Relaxed structures from a DFT study of Ru(EtCp)2 adsorbed on GaN(0001), with NH2 on three in four of the top Ga atoms and NH3 on the rest

They can include metastable forms and reference structures, such as a clean host or a free molecule. Learned potentials proposed many of the starting structures, and made any amorphous part.

A slab (C14Ga48H54N60Ru), relaxed in r2SCAN+rVV10 with the first 57 atoms held:
177
Lattice="11.0056 0 0 -5.5028 9.5311 0 0 0 36" pbc="T T F"
H 1.828 0.011 5
H -0.904 1.588 5
H 1.828 3.165 5
H 7.331 3.188 5
H 4.598 4.766 5
H 7.33 6.342 5
H 1.827 6.365 5
H -0.904 7.942 5
H 1.828 9.52 5
N 7.339 0.003 6.02
N 4.586 1.588 5.954
N 10.085 1.588 6.02
N 1.836 3.18 6.02
N 7.339 3.174 6.02
N -0.917 4.766 5.954
N 4.582 4.766 6.02
N -3.667 6.357 6.02
N 1.836 6.351 6.02
N -0.921 7.942 6.02
N 4.586 7.943 5.954
N -3.667 9.528 6.02
Ga 3.708 0.068 6.603
Ga 0.917 1.588 6.64
Ga 6.341 1.589 6.604
Ga 3.708 3.109 6.603
Ga -1.795 3.245 6.604
Ga 0.839 4.766 6.603
Ga 6.42 4.766 6.64
Ga -1.795 6.286 6.603
Ga 3.708 6.422 6.603
Ga 0.917 7.943 6.64
Ga 6.342 7.943 6.603
Ga 3.708 9.463 6.604
N 3.668 0 8.56
N 9.171 0 8.56
N 0.917 1.589 8.56
N 6.42 1.589 8.56
N -1.834 3.177 8.56
N 3.668 3.177 8.56
N 0.917 4.766 8.56
N 6.42 4.766 8.56
N -1.834 6.354 8.56
N 3.668 6.354 8.56
N -4.586 7.943 8.56
N 0.917 7.943 8.56
Ga 1.834 0 9.198
Ga 7.337 0 9.198
Ga -0.917 1.589 9.198
Ga 4.586 1.589 9.198
Ga 1.834 3.177 9.198
Ga 7.337 3.177 9.198
Ga -0.917 4.766 9.198
Ga 4.586 4.766 9.198
Ga -3.668 6.354 9.198
Ga 1.834 6.354 9.198
Ga -0.917 7.943 9.198
Ga 4.586 7.943 9.198
N 1.836 0.003 11.145
N -0.913 1.586 11.137
N 4.585 1.587 11.146
N 1.83 3.172 11.136
N 7.336 3.183 11.137
N -0.92 4.767 11.146
N 4.592 4.765 11.136
N 1.831 6.361 11.136
N 7.333 6.354 11.144
N -0.915 7.941 11.144
N 4.586 7.944 11.146
N 1.828 9.529 11.138
Ga 9.163 0.004 11.781
Ga 0.916 1.588 11.803
Ga 6.426 1.593 11.782
Ga 3.665 3.182 11.778
Ga 9.17 3.169 11.779
Ga 0.923 4.767 11.776
Ga 6.42 4.766 11.804
Ga 3.665 6.348 11.777
Ga -1.841 6.358 11.79
Ga -4.582 7.947 11.792
Ga 0.916 7.944 11.805
Ga -1.833 9.526 11.793
N 9.155 0.005 13.723
N 0.916 1.587 13.742
N 6.43 1.601 13.724
N 3.662 3.185 13.716
N 9.172 3.163 13.72
N 0.926 4.767 13.713
N 6.421 4.768 13.744
N 3.662 6.343 13.714
N -1.847 6.354 13.743
N 0.914 7.943 13.745
N -4.585 7.955 13.746
N -1.825 9.525 13.747
Ga 4.591 1.603 14.289
Ga -0.912 4.756 14.277
Ga 4.569 7.939 14.283
Ga 1.843 0.015 14.405
Ga 7.322 0.003 14.398
Ga 10.091 1.578 14.394
Ga 1.831 3.179 14.391
Ga 7.345 3.189 14.399
Ga 4.584 4.763 14.396
Ga 1.835 6.354 14.395
Ga 7.318 6.358 14.407
Ga -0.911 7.928 14.408
N 7.178 0.08 16.311
N 1.994 0.165 16.307
N 10.097 1.423 16.307
N 4.642 1.7 16.281
N 1.732 3.201 16.304
N 7.482 3.271 16.314
N -0.852 4.664 16.264
N 4.62 4.668 16.309
N 1.904 6.434 16.307
N 7.121 6.398 16.308
N -0.852 7.728 16.312
N 4.448 7.933 16.271
H 4.69 2.706 16.54
H -0.002 4.12 16.51
H 3.553 7.465 16.526
H 5.482 1.185 16.594
H 1.835 2.225 16.595
H -1.714 4.191 16.582
H 5.414 5.249 16.589
H -0.775 5.61 16.644
H 1.007 6.831 16.597
H 4.46 8.919 16.576
H 8.043 0.447 16.702
H 3.783 1.29 16.654
H -0.072 1.862 16.684
H 9.345 1.984 16.702
H 7.36 2.337 16.7
H 2.557 3.647 16.696
H 6.685 3.781 16.687
H 3.823 5.156 16.708
H 1.886 5.502 16.713
H -3.668 7.297 16.719
H 5.232 7.408 16.664
H -1.746 7.469 16.711
H 1.636 8.668 16.687
H -2.841 9.043 16.696
H 1.131 0.076 16.831
H 7.629 5.69 16.826
H -0.489 8.517 16.835
H 10.722 0.242 18.391
H 0.571 3.697 18.564
H 8.778 3.605 18.804
H -1.612 6.05 18.949
H 2.609 8.023 18.879
H 8.178 1.014 19.034
H 7.651 5.807 19.193
H 1.04 8.687 19.343
C 10.785 0.136 19.463
C 0.45 3.677 19.638
C -2.364 5.607 19.609
C 2.078 8.566 19.664
C -2.126 4.103 19.774
C 8.235 0.392 19.934
H -3.542 9.327 19.86
C -4.545 9.45 20.241
C 9.665 0.254 20.348
H 2.554 3.368 20.341
H 8.103 3.679 20.419
C -0.783 3.806 20.357
C 1.509 3.495 20.579
H -2.295 6.12 20.571
H 2.088 7.941 20.56
H 7.681 0.924 20.714
Ru 0.088 1.849 20.763
C -4.93 9.431 21.617
C 10.166 0.104 21.681
C -0.468 3.706 21.752
C 0.941 3.512 21.889
H -4.27 9.285 22.459
H 9.57 0.136 22.581
H -1.182 3.77 22.56
H 1.48 3.402 22.817

A slab (C14Ga48H54N60Ru), relaxed in r2SCAN+rVV10 with the first 57 atoms held:
177
Lattice="11.0056 0 0 -5.5028 9.5311 0 0 0 36" pbc="T T F"
H 1.828 0.011 5
H -0.904 1.588 5
H 1.828 3.165 5
H 7.331 3.188 5
H 4.598 4.766 5
H 7.33 6.342 5
H 1.827 6.365 5
H -0.904 7.942 5
H 1.828 9.52 5
N 7.339 0.003 6.02
N 4.586 1.588 5.954
N 10.085 1.588 6.02
N 1.836 3.18 6.02
N 7.339 3.174 6.02
N -0.917 4.766 5.954
N 4.582 4.766 6.02
N -3.667 6.357 6.02
N 1.836 6.351 6.02
N -0.921 7.942 6.02
N 4.586 7.943 5.954
N -3.667 9.528 6.02
Ga 3.708 0.068 6.603
Ga 0.917 1.588 6.64
Ga 6.341 1.589 6.604
Ga 3.708 3.109 6.603
Ga -1.795 3.245 6.604
Ga 0.839 4.766 6.603
Ga 6.42 4.766 6.64
Ga -1.795 6.286 6.603
Ga 3.708 6.422 6.603
Ga 0.917 7.943 6.64
Ga 6.342 7.943 6.603
Ga 3.708 9.463 6.604
N 3.668 0 8.56
N 9.171 0 8.56
N 0.917 1.589 8.56
N 6.42 1.589 8.56
N -1.834 3.177 8.56
N 3.668 3.177 8.56
N 0.917 4.766 8.56
N 6.42 4.766 8.56
N -1.834 6.354 8.56
N 3.668 6.354 8.56
N -4.586 7.943 8.56
N 0.917 7.943 8.56
Ga 1.834 0 9.198
Ga 7.337 0 9.198
Ga -0.917 1.589 9.198
Ga 4.586 1.589 9.198
Ga 1.834 3.177 9.198
Ga 7.337 3.177 9.198
Ga -0.917 4.766 9.198
Ga 4.586 4.766 9.198
Ga -3.668 6.354 9.198
Ga 1.834 6.354 9.198
Ga -0.917 7.943 9.198
Ga 4.586 7.943 9.198
N 1.836 0.003 11.144
N -0.911 1.587 11.137
N 4.586 1.587 11.146
N 1.831 3.173 11.136
N 7.337 3.184 11.137
N -0.918 4.768 11.146
N 4.592 4.765 11.136
N 1.831 6.36 11.137
N 7.335 6.354 11.145
N -0.915 7.94 11.145
N 4.588 7.944 11.146
N 1.829 9.528 11.137
Ga 9.165 0.004 11.779
Ga 0.918 1.588 11.803
Ga 6.427 1.593 11.78
Ga 3.665 3.183 11.778
Ga 9.171 3.171 11.779
Ga 0.924 4.767 11.779
Ga 6.421 4.768 11.804
Ga 3.666 6.348 11.777
Ga -1.839 6.357 11.794
Ga -4.58 7.947 11.792
Ga 0.916 7.944 11.804
Ga -1.833 9.526 11.792
N 9.157 0.005 13.719
N 0.919 1.588 13.742
N 6.432 1.599 13.72
N 3.663 3.186 13.716
N 9.174 3.165 13.719
N 0.928 4.767 13.717
N 6.421 4.77 13.744
N 3.664 6.344 13.714
N -1.844 6.351 13.749
N 0.915 7.945 13.744
N -4.582 7.955 13.746
N -1.825 9.524 13.746
Ga 4.592 1.602 14.284
Ga -0.908 4.754 14.287
Ga 4.572 7.94 14.28
Ga 1.845 0.015 14.408
Ga 7.325 0.004 14.396
Ga 10.092 1.578 14.389
Ga 1.833 3.179 14.397
Ga 7.345 3.189 14.391
Ga 4.585 4.764 14.397
Ga 1.838 6.356 14.395
Ga 7.321 6.357 14.411
Ga -0.909 7.928 14.408
N 7.185 0.069 16.311
N 1.995 0.164 16.31
N 10.118 1.42 16.297
N 4.642 1.693 16.273
N 1.736 3.195 16.311
N 7.469 3.264 16.305
N -0.854 4.657 16.28
N 4.624 4.668 16.309
N 1.902 6.436 16.308
N 7.119 6.401 16.313
N -0.849 7.729 16.311
N 4.464 7.937 16.267
H 4.689 2.695 16.54
H -0.007 4.117 16.545
H 3.573 7.476 16.535
H 5.479 1.178 16.59
H 3.782 1.281 16.644
H 1.848 2.217 16.593
H -1.719 4.183 16.587
H 5.415 5.254 16.591
H 0.996 6.821 16.589
H 5.253 7.405 16.644
H 4.491 8.924 16.571
H 8.045 0.438 16.712
H -0.063 1.892 16.659
H 9.353 1.943 16.717
H 7.361 2.325 16.682
H 2.555 3.645 16.708
H 6.66 3.757 16.674
H 3.826 5.149 16.716
H 1.89 5.501 16.704
H -0.788 5.606 16.657
H -3.662 7.298 16.724
H -1.744 7.473 16.711
H 1.649 8.65 16.67
H -2.841 9.043 16.705
H 1.132 0.085 16.836
H 7.606 5.683 16.839
H -0.483 8.516 16.836
H 10.554 0.428 18.43
H 8.342 3.292 18.621
H 6.568 1.157 18.831
H 2.79 8.464 18.828
H 4.621 6.707 18.946
H 5.18 3.257 18.982
H 4.175 1.825 19.246
H 3.013 6.016 19.202
C 10.59 0.337 19.506
C 3.759 6.698 19.617
C 5.003 2.411 19.652
C 8.318 3.165 19.694
C 6.264 1.555 19.806
C 3.18 8.106 19.786
H 1.256 1.719 20.074
C 4.198 9.073 20.3
H 6.047 0.689 20.439
C 0.476 1.036 20.377
C 7.394 2.329 20.403
H -1.038 4.499 20.416
H 2.329 8.073 20.473
H 4.688 2.814 20.617
C -1.837 3.81 20.644
H 4.097 6.298 20.575
Ru 9.434 1.651 20.801
C 0.146 0.675 21.719
C 4.555 9.287 21.671
C 7.683 2.472 21.799
C 8.775 3.382 21.948
H 4.077 8.825 22.522
H 0.636 1.032 22.612
H 7.156 1.975 22.601
H -1.784 3.691 22.88

A slab (C14Ga48H54N60Ru), relaxed in r2SCAN+rVV10 with the first 57 atoms held:
177
Lattice="11.0056 0 0 -5.5028 9.5311 0 0 0 36" pbc="T T F"
H 1.828 0.011 5
H -0.904 1.588 5
H 1.828 3.165 5
H 7.331 3.188 5
H 4.598 4.766 5
H 7.33 6.342 5
H 1.827 6.365 5
H -0.904 7.942 5
H 1.828 9.52 5
N 7.339 0.003 6.02
N 4.586 1.588 5.954
N 10.085 1.588 6.02
N 1.836 3.18 6.02
N 7.339 3.174 6.02
N -0.917 4.766 5.954
N 4.582 4.766 6.02
N -3.667 6.357 6.02
N 1.836 6.351 6.02
N -0.921 7.942 6.02
N 4.586 7.943 5.954
N -3.667 9.528 6.02
Ga 3.708 0.068 6.603
Ga 0.917 1.588 6.64
Ga 6.341 1.589 6.604
Ga 3.708 3.109 6.603
Ga -1.795 3.245 6.604
Ga 0.839 4.766 6.603
Ga 6.42 4.766 6.64
Ga -1.795 6.286 6.603
Ga 3.708 6.422 6.603
Ga 0.917 7.943 6.64
Ga 6.342 7.943 6.603
Ga 3.708 9.463 6.604
N 3.668 0 8.56
N 9.171 0 8.56
N 0.917 1.589 8.56
N 6.42 1.589 8.56
N -1.834 3.177 8.56
N 3.668 3.177 8.56
N 0.917 4.766 8.56
N 6.42 4.766 8.56
N -1.834 6.354 8.56
N 3.668 6.354 8.56
N -4.586 7.943 8.56
N 0.917 7.943 8.56
Ga 1.834 0 9.198
Ga 7.337 0 9.198
Ga -0.917 1.589 9.198
Ga 4.586 1.589 9.198
Ga 1.834 3.177 9.198
Ga 7.337 3.177 9.198
Ga -0.917 4.766 9.198
Ga 4.586 4.766 9.198
Ga -3.668 6.354 9.198
Ga 1.834 6.354 9.198
Ga -0.917 7.943 9.198
Ga 4.586 7.943 9.198
N 1.836 0.003 11.144
N -0.913 1.587 11.137
N 4.586 1.587 11.146
N 1.83 3.174 11.136
N 7.337 3.184 11.137
N -0.92 4.768 11.146
N 4.592 4.765 11.136
N 1.831 6.361 11.136
N 7.334 6.354 11.144
N -0.915 7.94 11.145
N 4.587 7.944 11.146
N 1.829 9.528 11.137
Ga 9.164 0.004 11.78
Ga 0.917 1.588 11.801
Ga 6.428 1.593 11.781
Ga 3.665 3.183 11.776
Ga 9.171 3.171 11.781
Ga 0.922 4.768 11.777
Ga 6.421 4.767 11.805
Ga 3.665 6.348 11.777
Ga -1.84 6.357 11.795
Ga -4.582 7.946 11.79
Ga 0.916 7.944 11.806
Ga -1.833 9.526 11.792
N 9.157 0.005 13.721
N 0.918 1.588 13.739
N 6.435 1.599 13.721
N 3.664 3.186 13.714
N 9.175 3.164 13.722
N 0.925 4.77 13.714
N 6.421 4.769 13.744
N 3.663 6.344 13.715
N 0.915 7.945 13.747
N -4.585 7.952 13.743
N -1.826 9.525 13.746
N -1.846 6.352 13.75
Ga 4.595 1.603 14.282
Ga -0.91 4.755 14.289
Ga 4.569 7.94 14.282
Ga 1.84 0.013 14.4
Ga 7.326 0.003 14.401
Ga -0.911 1.577 14.391
Ga 1.832 3.183 14.386
Ga 7.346 3.19 14.397
Ga 4.585 4.763 14.396
Ga 1.837 6.356 14.397
Ga 7.318 6.357 14.411
Ga -0.91 7.929 14.41
N 7.192 0.079 16.316
N 1.983 0.156 16.298
N 10.092 1.426 16.304
N 4.667 1.692 16.27
N 1.73 3.195 16.299
N 7.479 3.281 16.309
N -0.852 4.665 16.282
N 4.613 4.668 16.309
N 1.904 6.431 16.31
N 7.117 6.409 16.316
N -0.847 7.736 16.315
N 4.465 7.937 16.271
H 4.7 2.693 16.543
H -0.007 4.12 16.542
H 3.574 7.474 16.541
H 5.513 1.183 16.579
H 3.819 1.265 16.645
H 1.825 2.208 16.553
H -1.718 4.197 16.598
H 5.405 5.25 16.596
H 1.005 6.827 16.596
H 5.256 7.407 16.645
H 4.487 8.922 16.577
H 8.057 0.452 16.699
H -0.07 1.849 16.683
H 9.351 2.009 16.685
H 7.375 2.349 16.702
H 2.561 3.622 16.701
H 6.673 3.779 16.679
H 3.814 5.158 16.701
H 1.883 5.496 16.708
H -0.777 5.615 16.655
H -3.655 7.312 16.712
H -1.743 7.49 16.719
H 1.659 8.665 16.689
H -2.832 9.062 16.699
H 7.619 5.697 16.835
H -0.473 8.525 16.833
H 1.139 0.084 16.856
H 2.596 1.479 18.29
H 10.096 0.349 18.546
H 8.457 2.16 18.904
H -0.943 2.881 19.053
H 3.6 4.358 19.124
H 1.201 3.629 19.16
H 5.762 7.518 19.179
C 2.718 1.337 19.351
H -1.811 8.85 19.499
C 4.814 9.522 19.541
C 9.11 2.732 19.567
H 8.646 3.708 19.72
H 2.545 5.654 19.705
C 2.928 4.656 19.933
C 5.439 8.28 19.875
C 3.281 0.19 19.989
C 1.787 3.645 20.084
C 2.302 2.268 20.353
Ru 1.195 0.387 20.584
C 10.036 0.7 20.754
H 3.52 4.72 20.848
C 9.312 2.004 20.889
H 1.112 3.956 20.887
H 8.333 1.814 21.345
C 5.548 8.212 21.297
C 3.212 0.404 21.4
C 2.61 1.682 21.622
H -1.152 2.643 21.593
C 4.995 9.414 21.836
H 5.972 7.397 21.863
H -1.946 9.254 22.163
H 2.422 2.134 22.584
H 10.426 0.133 22.884

A slab (C14Ga48H54N60Ru), relaxed in r2SCAN+rVV10 with the first 57 atoms held:
177
Lattice="11.0056 0 0 -5.5028 9.5311 0 0 0 36" pbc="T T F"
H 1.828 0.011 5
H -0.904 1.588 5
H 1.828 3.165 5
H 7.331 3.188 5
H 4.598 4.766 5
H 7.33 6.342 5
H 1.827 6.365 5
H -0.904 7.942 5
H 1.828 9.52 5
N 7.339 0.003 6.02
N 4.586 1.588 5.954
N 10.085 1.588 6.02
N 1.836 3.18 6.02
N 7.339 3.174 6.02
N -0.917 4.766 5.954
N 4.582 4.766 6.02
N -3.667 6.357 6.02
N 1.836 6.351 6.02
N -0.921 7.942 6.02
N 4.586 7.943 5.954
N -3.667 9.528 6.02
Ga 3.708 0.068 6.603
Ga 0.917 1.588 6.64
Ga 6.341 1.589 6.604
Ga 3.708 3.109 6.603
Ga -1.795 3.245 6.604
Ga 0.839 4.766 6.603
Ga 6.42 4.766 6.64
Ga -1.795 6.286 6.603
Ga 3.708 6.422 6.603
Ga 0.917 7.943 6.64
Ga 6.342 7.943 6.603
Ga 3.708 9.463 6.604
N 3.668 0 8.56
N 9.171 0 8.56
N 0.917 1.589 8.56
N 6.42 1.589 8.56
N -1.834 3.177 8.56
N 3.668 3.177 8.56
N 0.917 4.766 8.56
N 6.42 4.766 8.56
N -1.834 6.354 8.56
N 3.668 6.354 8.56
N -4.586 7.943 8.56
N 0.917 7.943 8.56
Ga 1.834 0 9.198
Ga 7.337 0 9.198
Ga -0.917 1.589 9.198
Ga 4.586 1.589 9.198
Ga 1.834 3.177 9.198
Ga 7.337 3.177 9.198
Ga -0.917 4.766 9.198
Ga 4.586 4.766 9.198
Ga -3.668 6.354 9.198
Ga 1.834 6.354 9.198
Ga -0.917 7.943 9.198
Ga 4.586 7.943 9.198
N 1.835 0.003 11.145
N -0.911 1.586 11.137
N 4.585 1.587 11.146
N 1.83 3.172 11.136
N 7.336 3.184 11.137
N -0.919 4.768 11.146
N 4.592 4.766 11.137
N 1.832 6.36 11.136
N 7.333 6.354 11.144
N -0.916 7.94 11.144
N 4.588 7.944 11.146
N 1.829 9.528 11.137
Ga 9.166 0.004 11.78
Ga 0.917 1.588 11.804
Ga 6.426 1.593 11.779
Ga 3.664 3.183 11.777
Ga 9.171 3.169 11.779
Ga 0.924 4.767 11.777
Ga 6.421 4.767 11.804
Ga 3.666 6.349 11.778
Ga -1.84 6.357 11.792
Ga -4.582 7.946 11.794
Ga 0.916 7.943 11.804
Ga -1.834 9.525 11.792
N 9.158 0.005 13.721
N 0.919 1.587 13.744
N 6.43 1.599 13.719
N 3.661 3.187 13.714
N 9.174 3.162 13.719
N 0.928 4.767 13.714
N 6.422 4.767 13.744
N 3.664 6.347 13.717
N -1.846 6.352 13.745
N 0.914 7.943 13.743
N -4.584 7.953 13.749
N -1.827 9.523 13.746
Ga 4.589 1.603 14.28
Ga -0.909 4.754 14.279
Ga 4.57 7.942 14.289
Ga 1.844 0.014 14.409
Ga 7.325 0.003 14.39
Ga 10.094 1.577 14.394
Ga 1.831 3.18 14.396
Ga 7.345 3.185 14.393
Ga 4.584 4.764 14.393
Ga 1.836 6.355 14.396
Ga 7.32 6.355 14.409
Ga -0.91 7.928 14.409
N 7.183 0.064 16.3
N 1.98 0.168 16.311
N 10.096 1.435 16.31
N 4.639 1.699 16.267
N 1.73 3.197 16.31
N 7.472 3.277 16.306
N -0.856 4.665 16.264
N 4.619 4.671 16.305
N 1.896 6.434 16.31
N 7.119 6.404 16.313
N -0.855 7.728 16.312
N 4.459 7.944 16.282
H 4.688 2.702 16.533
H -0.012 4.123 16.533
H 3.567 7.479 16.544
H 5.479 1.184 16.574
H 3.785 1.285 16.648
H 1.842 2.22 16.592
H -1.721 4.197 16.578
H 5.408 5.259 16.589
H -0.784 5.613 16.642
H 0.993 6.825 16.591
H 4.481 8.927 16.596
H 8.03 0.453 16.708
H -0.08 1.897 16.674
H 9.334 1.998 16.681
H 7.361 2.352 16.715
H 2.548 3.649 16.709
H 6.666 3.786 16.661
H 3.817 5.153 16.703
H 1.877 5.5 16.709
H -3.664 7.31 16.707
H 5.246 7.409 16.658
H -1.752 7.476 16.708
H 1.665 8.645 16.662
H -2.86 9.055 16.725
H 1.113 0.108 16.833
H 7.622 5.699 16.84
H -0.489 8.513 16.84
H 6.245 0.424 18.472
H 5.855 3.188 18.722
H 8.519 3.829 18.708
H 9.723 1.333 18.875
H 4.187 2.8 19.065
H -0.03 4.272 19.121
H -0.947 5.789 19.093
C 6.071 0.518 19.535
C 5.164 2.962 19.539
C -0.807 4.847 19.632
C -2.114 4.051 19.715
C 9.531 1.528 19.921
H 4.841 5.068 19.917
C 5.601 1.694 20.205
H 8.126 4.658 20.205
H 1.165 8.033 20.309
C 9.073 2.772 20.466
C 5.066 4.158 20.476
C 0.806 9.031 20.509
H -0.438 5.087 20.631
Ru 7.615 1.197 20.909
H 4.541 9.109 20.9
C 9.708 0.6 20.992
H 6.004 4.306 21.014
H 4.275 4.018 21.215
C 5.557 1.39 21.605
C 5.992 0.042 21.792
C 8.97 2.597 21.885
C 9.361 1.262 22.209
H 5.244 2.064 22.387
H 8.657 3.356 22.587
H 0.563 9.056 22.736
H 9.39 0.83 23.198

A slab (C14Ga48H54N60Ru), relaxed in r2SCAN+rVV10 with the first 57 atoms held:
177
Lattice="11.0056 0 0 -5.5028 9.5311 0 0 0 36" pbc="T T F"
H 1.828 0.011 5
H -0.904 1.588 5
H 1.828 3.165 5
H 7.331 3.188 5
H 4.598 4.766 5
H 7.33 6.342 5
H 1.827 6.365 5
H -0.904 7.942 5
H 1.828 9.52 5
N 7.339 0.003 6.02
N 4.586 1.588 5.954
N 10.085 1.588 6.02
N 1.836 3.18 6.02
N 7.339 3.174 6.02
N -0.917 4.766 5.954
N 4.582 4.766 6.02
N -3.667 6.357 6.02
N 1.836 6.351 6.02
N -0.921 7.942 6.02
N 4.586 7.943 5.954
N -3.667 9.528 6.02
Ga 3.708 0.068 6.603
Ga 0.917 1.588 6.64
Ga 6.341 1.589 6.604
Ga 3.708 3.109 6.603
Ga -1.795 3.245 6.604
Ga 0.839 4.766 6.603
Ga 6.42 4.766 6.64
Ga -1.795 6.286 6.603
Ga 3.708 6.422 6.603
Ga 0.917 7.943 6.64
Ga 6.342 7.943 6.603
Ga 3.708 9.463 6.604
N 3.668 0 8.56
N 9.171 0 8.56
N 0.917 1.589 8.56
N 6.42 1.589 8.56
N -1.834 3.177 8.56
N 3.668 3.177 8.56
N 0.917 4.766 8.56
N 6.42 4.766 8.56
N -1.834 6.354 8.56
N 3.668 6.354 8.56
N -4.586 7.943 8.56
N 0.917 7.943 8.56
Ga 1.834 0 9.198
Ga 7.337 0 9.198
Ga -0.917 1.589 9.198
Ga 4.586 1.589 9.198
Ga 1.834 3.177 9.198
Ga 7.337 3.177 9.198
Ga -0.917 4.766 9.198
Ga 4.586 4.766 9.198
Ga -3.668 6.354 9.198
Ga 1.834 6.354 9.198
Ga -0.917 7.943 9.198
Ga 4.586 7.943 9.198
N 1.835 0.002 11.145
N -0.912 1.585 11.138
N 4.586 1.586 11.146
N 1.83 3.171 11.135
N 7.336 3.183 11.137
N -0.92 4.766 11.146
N 4.592 4.765 11.136
N 1.831 6.361 11.136
N 7.333 6.354 11.145
N -0.916 7.94 11.144
N 4.587 7.945 11.146
N 1.829 9.528 11.138
Ga 9.164 0.004 11.784
Ga 0.916 1.587 11.804
Ga 6.428 1.592 11.782
Ga 3.665 3.182 11.775
Ga 9.17 3.167 11.782
Ga 0.923 4.766 11.774
Ga 6.422 4.766 11.805
Ga 3.666 6.349 11.775
Ga -1.84 6.356 11.792
Ga -4.582 7.946 11.793
Ga 0.915 7.944 11.803
Ga -1.834 9.525 11.791
N 9.155 0.004 13.726
N 0.916 1.586 13.743
N 6.432 1.599 13.724
N 3.663 3.185 13.712
N 9.173 3.159 13.722
N 0.927 4.766 13.71
N 6.422 4.767 13.744
N 3.664 6.346 13.712
N -1.846 6.35 13.746
N 0.913 7.945 13.743
N -4.585 7.953 13.748
N -1.827 9.522 13.745
Ga 4.591 1.6 14.28
Ga -0.909 4.752 14.279
Ga 4.57 7.94 14.289
Ga 1.843 0.014 14.406
Ga 7.322 0.002 14.402
Ga 10.093 1.575 14.402
Ga 1.833 3.18 14.388
Ga 7.346 3.187 14.402
Ga 4.583 4.764 14.387
Ga 1.835 6.355 14.386
Ga 7.32 6.355 14.41
Ga -0.911 7.926 14.409
N 7.171 0.071 16.316
N 1.985 0.168 16.307
N 10.103 1.411 16.316
N 4.649 1.697 16.268
N 1.735 3.19 16.302
N 7.485 3.279 16.317
N -0.857 4.65 16.263
N 4.623 4.671 16.297
N 1.892 6.414 16.298
N 7.121 6.406 16.314
N -0.852 7.728 16.311
N 4.458 7.936 16.282
H 4.698 2.704 16.518
H -0.012 4.104 16.524
H 3.566 7.472 16.539
H 5.491 1.184 16.582
H 1.842 2.208 16.571
H -1.724 4.178 16.575
H 5.41 5.26 16.581
H 0.992 6.81 16.582
H 4.481 8.921 16.594
H 8.028 0.444 16.718
H 3.794 1.289 16.653
H -0.068 1.858 16.686
H 9.348 1.966 16.71
H 7.371 2.353 16.72
H 2.554 3.635 16.708
H 6.688 3.792 16.684
H 3.821 5.14 16.711
H 1.86 5.47 16.675
H -0.784 5.592 16.652
H -3.658 7.312 16.706
H 5.243 7.399 16.66
H -1.746 7.468 16.709
H 1.629 8.657 16.687
H -2.835 9.065 16.706
H 1.125 0.08 16.836
H 7.628 5.701 16.839
H -0.493 8.517 16.837
H 4.902 3.698 18.51
H 2.698 2.05 18.745
H 0.798 4.21 18.742
H 2.474 6.435 18.699
H 4.634 0.413 18.904
H -0.708 6.222 18.989
H -1.64 4.716 19.117
H -2.433 9.129 19.099
C 3.75 0.33 19.542
C 4.868 3.581 19.585
C -0.861 5.321 19.59
C 3.066 1.691 19.712
C 0.445 4.533 19.728
C 2.407 6.259 19.764
C 3.99 2.705 20.303
H 0.263 3.621 20.305
H 6.421 5.033 20.293
H 2.186 1.58 20.352
C 1.508 5.341 20.399
C 5.667 4.297 20.528
H -1.419 9.471 20.505
H -1.227 5.637 20.569
H 3.934 7.664 20.612
C 3.173 6.915 20.775
Ru 3.565 4.771 20.864
C 4.261 2.887 21.698
C 5.291 3.867 21.838
C 1.726 5.445 21.811
C 2.752 6.411 22.044
H 3.769 2.364 22.505
H 1.197 4.885 22.568
H 5.711 4.22 22.767
H 3.139 6.709 23.006
